DFT results

Q: What does rev-vdW-DF2 give for Sc3RhGaAl2Sn2 [Amm2] (remark: doubtful: it includes the strain energy of another functional's geometry)?
A: The E_f is -0.7 eV/atom.

Task: estimate the rev-vdW-DF2 result for Hf3Zr3S2Se10 [Cm].
Answer: E_f -1.4 eV/atom

Task: estimate the MACE-MPA-0 (machine-learned potential) result for Sc4AsSe4 [I4/m].
Answer: E_f -1.6 eV/atom

Task: estimate the r2SCAN+rVV10 result for Ca2AgAu3Ge2S8 [P2] (remark: doubtful: it includes the strain energy of another functional's geometry).
Answer: E_f -0.8 eV/atom

Task: estimate the DFT (LDA) result for RbCoBiCl6 [P312] (remark: doubtful: it includes the strain energy of another functional's geometry).
Answer: E_f -1.2 eV/atom

Task: estimate the DFT-PBEsol result for Ti4Ru5Ge [P4/mmm].
Answer: E_f -0.7 eV/atom

Q: What does DFT-PBEsol give for Hg2Zn4S2Te3Se [Cm]?
A: The E_f is -0.4 eV/atom.

Q: What does PET-OMat-S (machine-learned potential) give for TiNbCo2Al10 [I4/mmm]?
A: The E_f is -0.4 eV/atom.

Q: What does SCAN+rVV10 give for Ca2Ag3AuGe2S8 [P2] (remark: doubtful: it includes the strain energy of another functional's geometry)?
A: The E_f is -0.8 eV/atom.

Task: estimate the rev-vdW-DF2 result for Ti2SnPtSe8 [C2/m] (remark: doubtful: it includes the strain energy of another functional's geometry).
Answer: E_f -0.7 eV/atom

Task: estimate the r2SCAN+SOC result for Y5Au4Al [P4/mmm] (remark: doubtful: it includes the strain energy of another functional's geometry).
Answer: E_f -0.9 eV/atom

Task: estimate the DFT-HSE06 result for Sc5Pd4Al [P4/mmm] (remark: doubtful: it includes the strain energy of another functional's geometry).
Answer: E_f -0.9 eV/atom

Task: estimate the DFT-r2SCAN result for ordered Mg0.125Zn0.875S0.125Se0.875 [Cm].
Answer: E_f -0.9 eV/atom

Task: estimate the MACE-MPA-0 (machine-learned potential) result for Ru2PtNiAl4 [P4mm].
Answer: E_f -0.8 eV/atom

Task: estimate the PET-OMat-S (machine-learned potential) result for CdSn4Se5 [I4/mmm].
Answer: E_f -0.4 eV/atom

Task: estimate the r2SCAN+rVV10 result for TaNb3Sn8 [P422].
Answer: E_f -0.1 eV/atom